Computed values

| Formula | Space group | Theory | Average Tl vibrational frequency ω_av [cm^-1] | Average Tb vibrational frequency ω_av [cm^-1] | Average P vibrational frequency ω_av [cm^-1] | Average Se vibrational frequency ω_av [cm^-1] |
|---|---|---|---|---|---|---|
| TlTbP2Se6 | P21 | r²SCAN+rVV10 | 43 | 97 | 379 | 136 |